formula & symmetry & case & method & hole conductivity effective mass (directional harmonic mean) [m₀] & E$_{strained}$ − E$_{unstrained}$ [meV per atom] & shear component of the stress tensor [GPa] \\
\hline
Tl$_{12}$NFBr$_8$ & P4/m & +3% shear strain between [001] and [100] & PBE & 0.454 & 0.601 & 0.172 \\